DFT results

## Si-N cleavage reaction in the SiN_x wet etch by aqueous HF (model cluster SiF$_3$-NH$_2$), with 3 extra explicit water molecules and 1 M etchant, via an associative route other than the lowest route identified
PBE0-D3(BJ)/SMD//B3LYP-D4 results
remark: this method missed its lab check; a structure keeps a stray imaginary mode; ωB97M-V's Si-N barriers are far below those from measured etch rates
Gibbs energy barrier at 25 °C (largest rise from the reactants or any minimum reached first): 71.6 kJ/mol

## aqueous cleavage of the Si-O bond of SiH-O at a corner of the cage Si4O6, whose other corners bear H (a cluster model of hydrogen silsesquioxane) by H3PO4, 1 M etchant, 3 more waters treated explicitly, associative channel
r2SCAN-D4/SMD//B3LYP-D4 results
remark: this method missed its lab check
Gibbs energy barrier at 25 °C (largest rise from the reactants or any minimum reached first): 34.3 kJ/mol
log10 of the Eyring rate per bond in s⁻¹ (25 °C, 1 mol/L of etchant): 6.8

## Si-N bond-breaking step in wet etching of SiBN (modeled by the Si(OH)$_3$-NHBH$_2$ cluster) by liquid water, extra explicit H2O: 3, medium: pure water, mechanism: direct with no adduct, not the lowest path found
PBE0-D3(BJ)/SMD//B3LYP-D4 results
remark: this method missed its lab check; ωB97M-V's Si-N barriers are far below those from measured etch rates
Gibbs energy barrier at 25 °C (largest rise from the reactants or any minimum reached first): 108.7 kJ/mol

## aqueous cleavage of the Al-N bond of Al(OH)2(H2O)-NHAl(OH)2(H2O) (a cluster model of AlN) by H2O2 (keeping its O-O bond), extra explicit waters: 3, etchant: 1 M, path: new group binds to the metal first
ωB97M-V/SMD//B3LYP-D4 results
remark: this method missed its lab check; the metal has fewer neighbors than in many solids, so may react far more easily than its film; the metal may hold too few waters; ωB97M-V's barriers on metals are below measured ones; forms with a further bridge, which can be much lower, were left out
Gibbs energy barrier at 25 °C (largest rise from the reactants or any minimum reached first): 55.7 kJ/mol
log10 of the Eyring rate per bond in s⁻¹ (25 °C, 1 mol/L of etchant): 3.0

## OH⁻ attack on a Si(OSiH$_3$)$_2$Cl-OSiH$_3$ cluster representing SiO$_2$ with Si–O bond rupture in aqueous medium, 1 M etchant, 3 more waters treated explicitly, associative channel
PBE0-D3(BJ)/SMD//B3LYP-D4 results
remark: this method missed its lab check
Gibbs energy barrier at 25 °C (largest rise from the reactants or any minimum reached first): 66.0 kJ/mol
log10 of the Eyring rate per bond in s⁻¹ (25 °C, 1 mol/L of etchant): 1.2

## acid hydrolysis of the Ga–Sb bond in the GaSb cluster model Ga(OH)$_2$(H$_2$O)-SbH$_2$ by aqueous H$_3$O⁺, 3 additional explicit water molecules, 1 M etchant, hydrolysis
PBE0-D3(BJ)/SMD//B3LYP-D4 results
remark: this method missed its lab check; the metal has fewer neighbors than in many solids, so may react far more easily than its film; the metal may hold too few waters; ωB97M-V's barriers on metals are below measured ones
Gibbs energy barrier at 25 °C (largest rise from the reactants or any minimum reached first): 88.0 kJ/mol
log10 of the Eyring rate per bond in s⁻¹ (25 °C, 1 mol/L of etchant): -2.6

## HF$_2$⁻ attack on a GeH(OH)$_2$-SiH$_3$ cluster representing SiGe with Ge–Si bond rupture in aqueous medium, 3 additional explicit water molecules, 1 M etchant, direct pathway without adduct formation
r2SCAN-D4/SMD//B3LYP-D4 results
remark: this method missed its lab check; ωB97M-V's barriers for Ge and SiGe are far above those from measured etch rates
Gibbs energy barrier at 25 °C (largest rise from the reactants or any minimum reached first): 134.1 kJ/mol
log10 of the Eyring rate per bond in s⁻¹ (25 °C, 1 mol/L of etchant): -10.7

## reaction in which aqueous H$_2$O$_2$ oxidizes the silicon–silicon bond of the SiH(GeH$_3$)(SiH$_3$)-SiH$_3$ cluster model for SiGe, reactants plus 3 explicit H2O, etchant conc. 1 M, multistep oxidative route
ωB97M-V/SMD//B3LYP-D4 results
remark: this method missed its lab check
Gibbs energy barrier at 25 °C (largest rise from the reactants or any minimum reached first): 134.2 kJ/mol
log10 of the Eyring rate per bond in s⁻¹ (25 °C, 1 mol/L of etchant): -10.7
log10 of the second-order Eyring rate constant per bond in L mol⁻¹ s⁻¹ (25 °C, dilute limit): -10.7

## aqueous Ge–O bond hydrolysis in the SiGe oxide cluster model GeF$_3$-OSiH$_3$, extra explicit H2O: 3, medium: pure water, path: associative, not the lowest found
LC-ωPBE-D3(BJ)/SMD//B3LYP-D4 results
remark: this method missed its lab check; rough, as a constrained structure stands in for a saddle
Gibbs energy barrier at 25 °C (largest rise from the reactants or any minimum reached first): 48.4 kJ/mol

## Si–C bond cleavage by aqueous F⁻ in the low-k organosilicate cluster model Si(OH)$_3$-CH$_3$, 1 M etchant, 3 more waters treated explicitly, associative channel
DLPNO-CCSD(T)/CBS//B3LYP-D4 plus ωB97M-V/SMD solvation results
remark: this method missed its lab check
Gibbs energy barrier at 25 °C (largest rise from the reactants or any minimum reached first): 160.3 kJ/mol
log10 of the Eyring rate per bond in s⁻¹ (25 °C, 1 mol/L of etchant): -15.3

## Si nitride Si-N bond cleavage by HF + H$_3$O⁺ (SiF$_3$-NH$_2$ cluster, water as solvent), 3 extra explicit H2O, [preassociated etchant] = 1 M, associative mechanism
r2SCAN-D4/SMD//B3LYP-D4 results
remark: this method missed its lab check; ωB97M-V's Si-N barriers are far below those from measured etch rates
Gibbs energy barrier at 25 °C (largest rise from the reactants or any minimum reached first): 71.6 kJ/mol
log10 of the Eyring rate per bond in s⁻¹ (25 °C, 1 mol/L of preassociated etchant): 0.2

## the aqueous cleavage of the Ge-N bond of Ge(OH)3-NHGeH3 (a cluster model of germanium oxynitride) by OH⁻, 3 further explicit waters, etchant at 1 mol/L, associative path
PBE0-D3(BJ)/SMD//B3LYP-D4 results
remark: this method missed its lab check
Gibbs energy barrier at 25 °C (largest rise from the reactants or any minimum reached first): 31.7 kJ/mol
log10 of the Eyring rate per bond in s⁻¹ (25 °C, 1 mol/L of etchant): 7.2

## aqueous cleavage of the Si-O bond of Si(OSiH3)2(CH3)-OSiH3 (a cluster model of a low-k organosilicate) by acetic acid, 3 additional explicit water molecules, 1 M etchant, direct pathway without adduct formation
LC-ωPBE-D3(BJ)/SMD//B3LYP-D4 results
remark: this method missed its lab check
Gibbs energy barrier at 25 °C (largest rise from the reactants or any minimum reached first): 93.8 kJ/mol
log10 of the Eyring rate per bond in s⁻¹ (25 °C, 1 mol/L of etchant): -3.6

## scission of the Si-N bond of SiH(OH)$_2$-NHSiH$_3$ (a Si3N4 model cluster) by OH⁻ in aqueous solution, with 3 extra explicit water molecules and 1 M etchant, via an associative route other than the lowest route identified
PBE0-D3(BJ)/SMD//B3LYP-D4 results
remark: this method missed its lab check; ωB97M-V's Si-N barriers are far below those from measured etch rates
Gibbs energy barrier at 25 °C (largest rise from the reactants or any minimum reached first): 50.5 kJ/mol

## Zn–O cleavage by H$_3$PO$_4$(aq) in Zn(OH)(H$_2$O)$_2$–OZn(OH)(H$_2$O)$_2$ (In, Ga, Zn or Sn oxide model cluster, e.g. for IGZO or ITO), extra explicit waters: 3, etchant: 1 M, path: new group binds to the metal first
r2SCAN-D4/SMD//B3LYP-D4 results
remark: this method missed its lab check; the metal has fewer neighbors than in many solids, so may react far more easily than its film; the metal may hold too few waters; ωB97M-V's barriers on metals are below measured ones; forms with a further bridge, which can be much lower, were left out
Gibbs energy barrier at 25 °C (largest rise from the reactants or any minimum reached first): 26.1 kJ/mol
log10 of the Eyring rate per bond in s⁻¹ (25 °C, 1 mol/L of etchant): 8.2

## H$_3$O⁺-promoted hydrolysis of the Si–N bond of the Si3N4 model cluster Si(NH$_2$)F$_2$-NH$_2$ in water, 3 additional H2O treated explicitly, etchant at 1 mol dm⁻³, associative route as a second alternative to the lowest found
LC-ωPBE-D3(BJ)/SMD//B3LYP-D4 results
remark: this method missed its lab check; ωB97M-V's Si-N barriers are far below those from measured etch rates
Gibbs energy barrier at 25 °C (largest rise from the reactants or any minimum reached first): 78.1 kJ/mol